* Nb (Im-3m), S on Nb's site: PBEsol (remark: not checked against measurements) ΔEf relative to the most stable S site 0.22 eV
* RhAl (Pm-3m), Al on Rh's site: PBEsol + dilute-defect thermodynamics with r2SCAN vibrations (remark: not checked against measurements) log10 of the equilibrium defect site fraction (per lattice site) at 400 °C, on-stoichiometry -22.7, lg cd at thermal equilibrium, 400 °C, +0.2 at.% Al off stoichiometry, cd per lattice site -10.7, lg cd at thermal equilibrium, 400 °C, +0.2 at.% Rh off stoichiometry, cd per lattice site -34.5
* adsorbed CH3NH2 on Ru(10-15): rev-vdW-DF2 (remark: this method missed its lab check on binding energies) free energy of adsorption with harmonic vibrational contributions at 200 °C and 10 Pa -0.34 eV, free energy of adsorption with harmonic vibrational contributions at 300 °C and 10 Pa -0.10 eV, free energy of adsorption with harmonic vibrational contributions at 400 °C and 10 Pa 0.14 eV
* amorphous In2O3, O atom (bonded to 4 In; 3.61 Å from the defect) at an O vacancy (charge +2; the missing O was bonded to 3 In; nearest metals In at 2.1 Å, In at 2.1 Å, In at 2.3 Å, In at 3.5 Å and In at 3.6 Å): r2SCAN (remark: such values missed their lab check; a learned potential made the glass; includes a lasting rearrangement of the glass; the sign means little, as η is near 1) ¹⁷O quadrupolar coupling constant C_Q 2.26 MHz, EFG asymmetry parameter η 0.97
* reaction Ti(N(CH3)2)4(g) + 1/2 [AlI3]2(g) + 3/2 H2(g) → TiAl(s) + 2 HN(CH3)2(g) + 2 CH3NCH2(g) + 3 HI(g): rev-vdW-DF2 (remark: this method missed its lab check, putting depositions too far uphill) reaction energy from total electronic energies 6.58 eV, free energy of reaction, ΔGr, at 200 °C and a partial pressure of 1 bar for each gas 3.49 eV, free energy of reaction, ΔGr, at 300 °C and a partial pressure of 1 bar for each gas 2.90 eV, free energy of reaction, ΔGr, at 400 °C and a partial pressure of 1 bar for each gas 2.32 eV
* supported Cu_5 cluster on bare m-HfO2(-111), no chemical reaction with the support: PBEsol (remark: the same calculation in r2SCAN+rVV10 missed its lab check) energy of the heaped or upright form less the flat-lying form 0.56 eV
* amorphous Al2O3 with 7.2 OH per 100 Å² of surface, inhibitor layer of phenol (bound by phenol + OH* → C6H5O* + H2O), lateral cell area: 1.11 nm²: optB88-vdW//r2SCAN+rVV10 (remark: r2SCAN+rVV10 missed its lab check on layers' densities and losses; one patch of a glass that a learned potential made; the slab has a lower form) ΔE_rxn per added molecule, 0 → 0.9 nm⁻² -0.63 eV, ΔE_rxn per added molecule, 0.9 → 1.8 nm⁻² -0.53 eV, ΔE_rxn per added molecule, 1.8 → 2.7 nm⁻² -0.41 eV, ΔE_rxn per added molecule, 2.7 → 3.6 nm⁻² -0.45 eV, ΔE_rxn per added molecule, 3.6 → 4.5 nm⁻² 0.24 eV
* bare Mo(110), bis(ethylbenzene)molybdenum adsorbed on a full inhibitor layer of acetylacetone (enol) (bound by Hacac → C5H7O2* + ½ H2; 3.3 per nm²), 1.54 nm² cell: optB88-vdW//r2SCAN+rVV10 (remark: not checked against measurements) molecular adsorption energy (negative if bound) -0.93 eV
* alpha-quartz SiO2 (P3221), Mg on Si's site next to a vacancy of O, in its lowest form at each charge: DD-r2SCAN (remark: not checked against measurements) lowest principal elastic dipole moment at charge 0 (positive sign: defect expands the lattice) -6.6 eV, intermediate eigenvalue of the elastic dipole tensor in charge state 0 (positive for lattice expansion) 3.6 eV, maximum eigenvalue of the elastic dipole tensor Pij for q = 0 (positive = expansive) 8.1 eV
* SiF4 on clean amorphous InGaZnO4, non-dissociative adsorption, θ = 0.86 nm⁻²: r2SCAN+rVV10 (remark: one small patch, and a learned potential made the glass) minimum F-In distance between adsorbate F and surface In 2.30 angstrom, minimum F-Ga distance between adsorbate F and surface Ga 2.10 angstrom, minimum F-Zn distance between adsorbate F and surface Zn 1.99 angstrom, minimum Si-O distance between adsorbate Si and surface O 1.76 angstrom, maximum change in Si–F bond length upon adsorption 0.183 angstrom
* pair of neutral F and Kr atoms in vacuum, screened-to-unscreened ratio of the internuclear potential, for the lowest state found: scalar-relativistic r2SCAN (remark: not checked against measurements) screening function at r = 1 Å 0.0105, screening function at r = 1.1 Å 0.00710, screening function at r = 1.2 Å 0.00488, screening function at r = 1.3 Å 0.00340, screening function at r = 1.4 Å 0.00237, screening function at r = 1.5 Å 0.00163
* the reaction AlH3* → AlH2* + H* on Al/Ir-terminated IrAl(110): r2SCAN+rVV10//rev-vdW-DF2 (remark: this method puts whole depositions too far uphill; a bond is so stretched that an adsorbate may be little more than its pieces) ΔE_rxn (species adsorbed separately) -0.19 eV
* perovskite SrTiO3 supercell of 8 formula units with 2 O replaced by N and another 1 O removed, lowest-energy configuration found, zero stress, space group Pm, pseudocubic axes with a ≤ b ≤ c: r2SCAN+rVV10 (remark: this method missed its lab check; functionals disagree on whether it's polar; the cell is polar, so this may be a frozen ferroelectric's response; omits the quantum motion that keeps real SrTiO3 non-polar) polar soft-mode frequency ωSM along a 100 cm-1, b-axis soft-mode frequency 74 cm-1, polar soft-mode frequency ωSM along c 105 cm-1, soft-mode fraction of the ionic dielectric constant along a 0.47, relative contribution of the soft mode to the lattice dielectric constant along b 0.82, soft-mode share of the c-axis lattice permittivity 0.34
* the reaction CH2CHCC* → CHCHCC* + H* on Al/Co-terminated CoAl(110): RPBE//rev-vdW-DF2 intrinsic activation energy of the surface step, from the adsorbed reactant 0.23 eV
* free-standing 2H-MoS2 monolayer with an Ni interstitial inside the layer: rev-vdW-DF2 (remark: the same atoms are lower as another defect; such values missed their lab check) (+/0) charge transition level above the VBM 0.07 eV, (+/0) charge transition level below the CBM 1.66 eV, (+1/0) charge transition level relative to the vacuum level -6.09 eV
* a-In–Ga–Zn–O with cation ratio In:Ga:Zn = 2:1:2, O atom (bonded to 1 In and 3 Zn; 3.15 Å from the defect) at an O vacancy holding one H (charge +1; as H on metal; the missing O was bonded to 3 In and 1 Zn; nearest metals Zn at 1.8 Å, In at 2.2 Å, In at 2.4 Å, In at 2.6 Å and In at 3.2 Å): r2SCAN (remark: such values missed their lab check; a learned potential made the glass) ¹⁷O quadrupolar coupling constant C_Q 1.88 MHz, EFG asymmetry parameter η 0.34
* amorphous In-Ga-Zn oxide (In:Ga:Zn = 4:1:1), O atom (bonded to 2 In and 2 Zn at 2.05 to 2.15 Å), defect-free, quenched sample 2: r2SCAN (remark: such values missed their lab check; a learned potential made the glass) ¹⁷O quadrupolar coupling constant C_Q -1.28 MHz, EFG asymmetry parameter η 0.59
* Hf(CH3NCH2) adsorbed on Hf/N-terminated HfN(100): optB88-vdW//rev-vdW-DF2 (remark: the same calculation in rev-vdW-DF2 missed its lab check; the program warned about an electronic state) formation energy relative to Hf(s), CH4(g), NH3(g) and H2(g) 1.99 eV
* the reaction (CH3)3CNH2* → CH3C(CH2)(CH3)NH2* + H* on Rh(111): rev-vdW-DF2 (remark: not checked against measurements) ΔE_rxn (species adsorbed separately) -0.02 eV
* clean (110) facet of W, reaction Mo(C6H6)2 → C12H11Mo* + H* (by C-H scission) at a full inhibitor layer of acetic acid (bound by AcOH → C2H3O2* + ½ H2; 7.4 per nm²), less one molecule per cell,, supercell area 1.48 nm², p_gas = 10 Pa: transition-state theory on r2SCAN+rVV10 (remark: not checked against measurements; a higher saddle may lie on the way; a lower path may exist; a spectator ligand has slipped on or left its metal; with estimated vibrations) log10 of the pre-exponential factor for the reaction from the adsorbed state in s⁻¹ at 250 °C 11.9, log10 of the forward rate constant from the adsorbed state (s⁻¹) at 250 °C -27.0
* film of HfO2 on SiO2-covered Si(110), O atom (bonded to 1 Si at 1.59 Å and 2 Hf at 2.13 to 2.47 Å; 1.0 Å into the amorphous SiO2 from the SiO2/HfO2 interface nearest the channel's upper face) in a stack: HSE06 (remark: one small model of the interface) ground-state intrinsic atomic orbital charge q_IAO of O -0.87 e
* aqueous [In(C7H6N2)(H2O)5]³⁺, octahedral, singlet, ligand bound by 1 ring N, protonated at ring N; ligand, in any protonation state: benzimidazole: B3LYP-D4/C-PCM with no outer waters highest harmonic vibrational frequency 3794 cm-1
* amorphous Ga-Zn oxide (Ga:Zn = 1:2), O atom (bonded to 1 Ga and 2 Zn; 2.92 Å from the defect) at an O vacancy (charge 0; the missing O was bonded to 2 Ga and 1 Zn; nearest metals Ga at 1.5 Å, Ga at 1.6 Å, Zn at 2.0 Å, Zn at 2.7 Å and Zn at 3.6 Å): HSE06 on r2SCAN geometries (remark: such values missed their lab check; a learned potential made the glass) ¹⁷O quadrupolar coupling constant C_Q 5.46 MHz
* In-Ga-O in the amorphous phase (In:Ga at. ratio 1:2), Ga atom (neighbours O at 1.79, 1.80, 1.93 and 1.96 Å; nearest metal Ga at 3.05 Å; 2.15 Å from the defect) at an O vacancy (charge +2; the missing O was bonded to 1 In and 2 Ga; nearest metals In at 1.9 Å, Ga at 2.0 Å, Ga at 2.1 Å, In at 3.3 Å and In at 3.4 Å): r2SCAN (remark: such values missed their lab check; a learned potential made the glass; includes a lasting rearrangement of the glass; the sign means little, as η is near 1) ⁷¹Ga quadrupolar coupling constant C_Q 28.2 MHz, EFG asymmetry parameter η 0.89
* uncovered (111) face of copper, surface Cu atom (bonded to 9 Cu, and to Si of the adsorbate; level with the adsorbate-free surface's top heavy atom; Cu-Cu 2.48 to 2.61 Å, Cu-adsorbate Si 2.27 Å; one of 2 alike) beside intact adsorbed SiCl2, θ = 1.14 nm⁻²: r2SCAN on r2SCAN+rVV10 geometries (remark: at best metastable, as a reacted form is lower) Bader charge on Cu in the ground state -0.16 e, Bader charge on Cu in the core-hole state, including the charge of the hole 0.36 e
* gaseous InH3, name: indium trihydride: ωB97M-V//ωB97X-D3(BJ) (remark: not checked against measurements) ionisation energy (vertical) 10.68 eV, IE_ad (cation made up of loosely associated fragments) 9.65 eV, vertical EA 0.26 eV, adiabatic electron affinity 0.51 eV, vertical detachment energy (VDE) of the anion 1.10 eV
* loss of H⁺ and H2O from [TiO(C2H2O4)(H2O)4]²⁺ to give [Ti(C2O4)(OH)(H2O)3]⁺ in aqueous solution, ligand, in any protonation state: oxalate: PBE0-D3(BJ)/SMD//B3LYP-D4 with 12 explicit outer waters (remark: the same calculation in ωB97M-V/SMD missed its lab check; the method's mean absolute error on like measurements is 2.2 log units; a structure keeps a stray imaginary mode) pK_a at 25 °C -6.7
* Re3Ge7 (Cmcm), r²SCAN geometry, a < b < c setting: PBEsol + Boltzmann transport with a constant relaxation time (remark: the same calculation in r2SCAN missed its lab check on Hall coefficients for a constant mean free path; so anisotropic that a polycrystal's value can lie far from the mean) ordinary low-field Hall coefficient RH for B ∥ a at 295 K (negative for electrons) -29.9 ×10⁻¹⁰ m³/C, low-field Hall coefficient R0 for H ∥ b at T = 295 K -10.4 ×10⁻¹⁰ m³/C, low-field ordinary RH (295 K, H ∥ c) -6.67 ×10⁻¹⁰ m³/C, ordinary Hall coefficient R0 in the weak-field limit at 295 K, averaged over directions (negative for electron-like carriers) -15.7 ×10⁻¹⁰ m³/C
* silicon, substitutional hydrogen, q = +1, H relaxed off-site to a vacancy–interstitial-like geometry, no electron–phonon scattering, defect density 1e20 cm⁻³: r2SCAN + T-matrix and Boltzmann transport (remark: this method missed its lab check on dopants that give free carriers; rough, as an atom is too loosely held to be harmonic) average phonon-defect relaxation rate 1/τ at 1 THz, force-constant change only 2.2 ns⁻¹, average phonon-defect relaxation rate 1/τ at 1.5 THz, force-constant change only 41 ns⁻¹, average phonon-defect relaxation rate 1/τ at 2 THz, force-constant change only 470 ns⁻¹, average phonon-defect relaxation rate 1/τ at 3 THz, force-constant change only 150 ns⁻¹, average phonon-defect relaxation rate 1/τ at 4 THz, force-constant change only 120 ns⁻¹, average phonon-defect relaxation rate 1/τ at 6 THz, force-constant change only 130 ns⁻¹
* gas-phase dissociative electron attachment e⁻ + Ir(hfac)(CO) → Ir(hfac)⁻ + CO, hfac: hexafluoroacetylacetonato: r2SCAN-D4//ωB97X-D3(BJ) (remark: not checked against measurements) thermochemical threshold at 0 K 1.42 eV
* *MoNI + *H → *MoN + *HI over Mo/N-terminated β-phase Mo2N(001): harmonic transition-state theory on optB88-vdW//rev-vdW-DF2 (remark: the same calculation in rev-vdW-DF2 missed its lab check on barriers; only an estimate, as no saddle converged) log10 k_fwd (s⁻¹ per site, unit coverages) at 200 °C -14.1, log10 k_fwd (s⁻¹ per site, unit coverages) at 300 °C -9.4, log10 k_fwd (s⁻¹ per site, unit coverages) at 400 °C -6.0, log10 of the reverse reaction rate per site in s⁻¹ at unit coverages and 300 °C 11.6
* GaF3(01-12), fivefold site, reaction Ga* + F* + HCl(g) → GaCl* + HF(g) at a top Ga atom (originally bonded to 5 F), lateral cell area of 2.01 nm²: rev-vdW-DF2//r2SCAN+rVV10 (remark: not checked against measurements; a state may be metastable) energy change on ligand uptake -0.07 eV